Calculated properties

At the HSE06 level, CdZn3Te4 (No. 160) shows a cell parameter a of 4.414 Å, a c-axis length of 43.45 Å, a calculated density of 5.565 g cm⁻³, a mean nearest-neighbour (NN) spacing of 2.679 Å and a separation of the closest pair of atoms of 2.656 Å.